DFT results

With ωB97M-V/SMD//B3LYP-D4, we obtain for aqueous Si–N cleavage of the SiF<sub>3</sub>-N(SiH<sub>3</sub>)<sub>2</sub> cluster model of SiN_x with water as the reactant and H<sub>3</sub>PO<sub>4</sub> as the promoter (with 3 extra explicit water molecules and 1 M etchant, via an associative route) (remark: this method missed its lab check; the change with temperature is unreliable; a lower path may exist; ωB97M-V's Si-N barriers are far below those from measured etch rates) a free energy of activation ΔG<sub>act</sub> (80 °C, max. rise from reactants or any prior minimum) of 53.0 kJ/mol, a per-bond log10 TST rate (rate in s⁻¹) for 1 M etchant at T = 80 °C of 5.0, a free energy of activation ΔG<sub>act</sub> (160 °C, max. rise from reactants or any prior minimum) of 71.9 kJ/mol and a per-bond log10 TST rate (rate in s⁻¹) for 1 M etchant at T = 160 °C of 4.3.
Calculations on acetic acid adsorbed on bare Si(100), with buckled dimers (p(2×2)) (molecularly adsorbed at 0.85 per nm²) with RPA@PBEsol//r2SCAN+rVV10 (remark: the same calculation in CCSD(T)-corrected RPA+rSE missed its lab check) yield an adsorption energy, defined as E(adsorbate/surface) − E(surface) − E(free adsorbate) of -1.41 eV.
Calculations on the Ti<sub>Hf</sub>-N<sub>i</sub> associate in monoclinic hafnia (charge +3, C1 symmetry, local vibrational mode: the highest of 2) with PBEsol at r2SCAN's lattice (remark: its lab check passed, but had no case like this; the structure may be metastable in r2SCAN) yield a harmonic vibrational frequency (96-site supercell) of 975 1/cm.
With r2SCAN, we obtain for Ta at the Σ11 (113)[1-10] symmetric tilt grain boundary in fcc Ir (substituting on the most open Ir site, one solute atom per 0.86 nm²) (remark: this method missed its lab check) an impurity segregation energy with respect to the substitutional position in bulk Ir (negative = attractive) of -0.07 eV.
With transition-state theory on rev-vdW-DF2//r2SCAN+rVV10 (no better than guessing on published processes), we obtain for the initial uptake of SnCl4 with no inhibitor on bare Si(100), with buckled dimers (p(2×2)) versus amorphous Si3N4 with 4.3 NH2 and 4.3 NH per nm² (precursor at 10 Pa) (remark: this method missed its lab check on sticking probabilities; first steps on ideal surfaces, not a film's selectivity; one patch of a glass that a learned potential made; the slab has a lower form; this approach missed its lab check on selectivity; uptake on bare Si may be too high) a log10 of the ratio of the uptake rate on bare Si to that on Si<sub>3</sub>N<sub>4</sub> at 250 °C of 0.1, a log10 of the ratio of the uptake rate on bare Si to that on Si<sub>3</sub>N<sub>4</sub> at 400 °C of 0.4 and a log10 of the ratio of the uptake rate on bare Si to that on Si<sub>3</sub>N<sub>4</sub> at 550 °C of 0.9.
With rev-vdW-DF2, we obtain for the band of the bend of OH bonded to two Zr (the higher in wavenumber of 2 such; 6 modes per cell) on hydroxylated monoclinic ZrO2(-111), with 4.5 bridging OH per nm² (1.3 nm² cell) (remark: such values missed their lab check in r2SCAN+rVV10) a harmonic band position averaged over modes with intensities as weights of 762 1/cm.
With transition-state theory on HSE06-D3(BJ)//r2SCAN+rVV10, we obtain for H2O adsorbed on a full inhibitor layer of acetic acid (bound by AcOH + OH* → C2H3O2* + H2O; 3.4 per nm²) on a-WO<sub>3</sub> with 4.1 OH/nm² (W native oxide model) (in-plane cell area 1.46 nm², pressure of the gas 10 Pa) (remark: r2SCAN+rVV10 missed its lab check on layers' densities and losses; one patch of a glass that a learned potential made) a common logarithm of the fraction of sites occupied by the intact molecule at equilibrium at 250 °C, disregarding reactions of -4.4.
With r2SCAN, we obtain for an O atom (bonded to 2 Ga and 1 Zn; 3.11 Å from the defect) at interstitial H (charge -1; as H on metal; nearest metals Zn at 1.7 Å, In at 1.8 Å, In at 2.8 Å, Ga at 3.3 Å and Zn at 3.5 Å) in InGaZnO<sub>4</sub> (amorphous, quench rate = 3 K/ps) (remark: not checked against measurements; a learned potential made the glass; usually not the lowest form at this charge; without the cell's charged background, about 0.2 eV higher per unit of positive charge; with the core hole its sign may differ) an O 1s binding energy shift in the initial-state approximation, relative to the O mean in the pristine film of 0.27 eV and an O 1s binding energy shift without final-state effects, relative to the same atom in the absence of the defect of 0.10 eV.